1. LaSeO3F in P21/m, no. 11, (0 1 0) facet, 11.1 Å slab: DFT-HSE06 (remark: doubtful: the cells may differ in a second way, such as a distortion that only some of them made, so their differences needn't come from the stated change) ionization potential 7.25 eV